Calculated properties

[hybrid DFT (HSE06)] AsP2Sb3Sr2 (P1) (remark: doubtful: the result may have an error that comes from the set-up or the analysis): first-shell ⟨d⟩ at the Sr site = 3.604 Å